According to PBEsol+DMFT, a (110)-oriented slab of NiSe (about 9 Å thick, with S for the outermost Se) has a largest screened d-shell local moment in the paramagnetic phase of 0.621 Bohr magnetons, a maximum equal-time d-shell moment of 1.095 Bohr magnetons and a ratio of the quasiparticle effective mass to the band mass of 2.290.

At the PBEsol+DMFT level, a 2D sheet of TaNiTe₂ (#53) (1 layer) shows a largest screened d-shell local moment in the paramagnetic phase of 0.047 Bohr magnetons, a maximum equal-time d-shell moment of 0.981 Bohr magnetons and a ratio of the quasiparticle effective mass to the band mass of 1.066.

At the PBEsol+DMFT level, FeAsTe (#14) shows a largest screened d-shell local moment in the paramagnetic phase of 0.000 Bohr magnetons and a maximum equal-time d-shell moment of 1.614 Bohr magnetons.

At the PBEsol+DMFT level, antiperovskite Co₄N shows a largest screened d-shell local moment in the paramagnetic phase of 1.687 Bohr magnetons and a maximum equal-time d-shell moment of 1.899 Bohr magnetons.

At the PBEsol+DMFT level, the (100) surface of FeRhCu₂ (#119) (5.5 Å film) shows a largest screened d-shell local moment in the paramagnetic phase of 2.858 Bohr magnetons and a maximum equal-time d-shell moment of 2.974 Bohr magnetons.

According to PBEsol+DMFT, a gold-for-iron substitution in Cu₃FeS₄ (#121) (1 in 4) has a largest screened d-shell local moment in the paramagnetic phase of 2.233 Bohr magnetons and a maximum equal-time d-shell moment of 2.670 Bohr magnetons.

At the PBEsol+DMFT level, the (100) surface of TlNi3O6 (C2/m) (9.4 Å film) shows a largest screened d-shell local moment in the paramagnetic phase of 0.924 Bohr magnetons and a maximum equal-time d-shell moment of 1.366 Bohr magnetons.

According to PBEsol+DMFT, a palladium-for-silicon substitution (6-fold site) in γ-Si₃N₄ (16.7% Pd) has a largest screened d-shell local moment in the paramagnetic phase of 0.032 Bohr magnetons and a maximum equal-time d-shell moment of 1.074 Bohr magnetons.

At the PBEsol+DMFT level, the (110) surface of TiAuAl (#216) (6.4 Å film) shows a largest screened d-shell local moment in the paramagnetic phase of 0.508 Bohr magnetons, a maximum equal-time d-shell moment of 1.753 Bohr magnetons and a ratio of the quasiparticle effective mass to the band mass of 1.367.

At the PBEsol+DMFT level, a neutral Sr vacancy in Sr2MgRhO6 (I4/m) (30-atom cell) (remark: not the ground state) shows a largest screened d-shell local moment in the paramagnetic phase of 1.172 Bohr magnetons and a maximum equal-time d-shell moment of 1.875 Bohr magnetons.

According to PBEsol+DMFT, a nickel-for-copper substitution in CuSiO₃ (#11) (1 in 6) (remark: not the ground state) has a largest screened d-shell local moment in the paramagnetic phase of 1.836 Bohr magnetons and a maximum equal-time d-shell moment of 1.878 Bohr magnetons.

At the PBEsol+DMFT level, a (001)-oriented slab of PtNi₂ (about 11 Å thick, with Co for the outermost Ni) shows a largest screened d-shell local moment in the paramagnetic phase of 1.787 Bohr magnetons and a maximum equal-time d-shell moment of 1.960 Bohr magnetons.

At the PBEsol+DMFT level, HfZr₅VSb₂ (#38) shows a largest screened d-shell local moment in the paramagnetic phase of 0.242 Bohr magnetons, a maximum equal-time d-shell moment of 1.902 Bohr magnetons and a ratio of the quasiparticle effective mass to the band mass of 1.055.

According to PBEsol+DMFT, KMnSbI₆ (#149) has a largest screened d-shell local moment in the paramagnetic phase of 4.872 Bohr magnetons and a maximum equal-time d-shell moment of 4.885 Bohr magnetons.

According to PBEsol+DMFT, a neutral vacant sulfur site (site 4 of 4) in TaNb₂MoS₈ (#187) (48-atom cell) has a largest screened d-shell local moment in the paramagnetic phase of 0.244 Bohr magnetons and a maximum equal-time d-shell moment of 1.746 Bohr magnetons.

According to PBEsol+DMFT, MgMnHfSe₄ (#74) has a largest screened d-shell local moment in the paramagnetic phase of 4.789 Bohr magnetons and a maximum equal-time d-shell moment of 4.811 Bohr magnetons.

According to PBEsol+DMFT, a platinum-for-nickel substitution in Fe₃Ni (#223) (25% Pt) has a largest screened d-shell local moment in the paramagnetic phase of 2.080 Bohr magnetons and a maximum equal-time d-shell moment of 2.522 Bohr magnetons.

At the PBEsol+DMFT level, AgCuTeO (#129) shows a largest screened d-shell local moment in the paramagnetic phase of 0.714 Bohr magnetons and a maximum equal-time d-shell moment of 0.877 Bohr magnetons.

At the PBEsol+DMFT level, ScInMnMoO₆ (#146) shows a largest screened d-shell local moment in the paramagnetic phase of 4.792 Bohr magnetons and a maximum equal-time d-shell moment of 4.814 Bohr magnetons.

At the PBEsol+DMFT level, an aluminum-for-zinc substitution in MnNi₃Zn₂ (#123) (1 in 8) shows a largest screened d-shell local moment in the paramagnetic phase of 3.618 Bohr magnetons and a maximum equal-time d-shell moment of 3.755 Bohr magnetons.

At the PBEsol+DMFT level, Y₆MnAs₂ (#157) shows a largest screened d-shell local moment in the paramagnetic phase of 0.882 Bohr magnetons and a maximum equal-time d-shell moment of 2.369 Bohr magnetons.

At the PBEsol+DMFT level, MgV2Ga4 (I4/mmm) shows a largest screened d-shell local moment in the paramagnetic phase of 0.561 Bohr magnetons and a maximum equal-time d-shell moment of 1.981 Bohr magnetons.

At the PBEsol+DMFT level, the (010) surface of NiV₂S₄ (#12) (4.8 Å film) shows a largest screened d-shell local moment in the paramagnetic phase of 0.773 Bohr magnetons, a maximum equal-time d-shell moment of 1.980 Bohr magnetons and a ratio of the quasiparticle effective mass to the band mass of 1.599.

According to PBEsol+DMFT, SrNiCuZn (#160) has a largest screened d-shell local moment in the paramagnetic phase of 0.061 Bohr magnetons and a maximum equal-time d-shell moment of 0.889 Bohr magnetons.